We ran r2SCAN-D4//ωB97X-D3(BJ) on the gas-phase dissociation HfClBr → HfCl + Br (remark: not checked against measurements) and found that its 0 K bond dissociation energy is 4.74 eV. We ran ωB97X-D3(BJ) on gaseous ClF3⁻ (doublet, anion of: chlorine trifluoride) and found that its ω_1 (harmonic, 6 modes in ascending order) is 138 1/cm, its ω_2 (harmonic, 6 modes in ascending order) is 236 1/cm, its ω_3 (harmonic, 6 modes in ascending order) is 322 1/cm, its ω_4 (harmonic, 6 modes in ascending order) is 370 1/cm, its ω_5 (harmonic, 6 modes in ascending order) is 488 1/cm and its ω_6 (harmonic, 6 modes in ascending order) is 538 1/cm. We ran LAK on r2SCAN geometries on an O atom (bonded to 2 In and 2 Ga; to 1 In and 2 Ga without the defect; 3.23 Å from the defect) at an O vacancy (charge 0; the missing O was bonded to 1 In, 1 Ga and 2 Zn; nearest metals In at 1.7 Å, Ga at 1.7 Å, Zn at 2.4 Å, Zn at 2.8 Å and In at 3.6 Å) in glassy InGaZnO₄ (remark: such values missed their lab check; a learned potential made the glass) and found that its ¹⁷O quadrupole coupling constant (C_Q) is 3.68 MHz. When an O vacancy with added 2 F near the interface of amorphous Al2O3 on amorphous InGaZnO4 (1.5 Å into the amorphous InGaZnO4 from interface 1) is calculated with DFT (r2SCAN) (remark: one site in one model; a nearby site is lower; a lower state of another sort isn't counted; a lower structure may be missing; includes a wider rearrangement of the stack; not checked against measurements), the binding energy (positive if bound) relative to 2 separate atoms of interstitial F 6.3 Å into the amorphous InGaZnO₄, Fermi level at the CBM of amorphous InGaZnO₄ is 2.23 eV.